MgSn2ZnO4 (Cmmm, No. 65) was studied in r2SCAN (remark: doubtful: the cell and its end members may not have kept one structure), where its Mg3ZnO4–Sn3ZnO4 mixing energy (Cmmm endmembers as reference) equals 202.9 meV atom⁻¹.